{"compound": "Sb-doped a-Ti0.50Si0.50/Si contact (wide sample 10, dopant on Si site 10 in the film, next to 4 Ti + 3 Si)", "method": "r²SCAN", "volume added by the dopant [Å³]": 9.01, "energy left once the dopant is taken out [eV]": 0.00024, "volume change left once the dopant is taken out, in size [Å³]": 0.028}
{"compound": "As substituting for Si on the film side of the interface between Si and amorphous Ti0.50Si0.50 (sample 11, site 7, coordinated by 5 Ti and 3 Si)", "method": "r²SCAN", "volume added by the dopant [Å³]": 0.918, "energy left once the dopant is taken out [eV]": 0.00032, "volume change left once the dopant is taken out, in size [Å³]": 0.077}